First-principles data

Crystal & Space group & Theory & Result \\
\hline
Al₅Ag & #123 & PBEsol & bulk modulus B 90 GPa \\
A15 AuV₃ & - & LAK & near-Fermi-level density of states (DOS, window half-width ≈ 0.2 eV) 1.442 states/eV per atom \\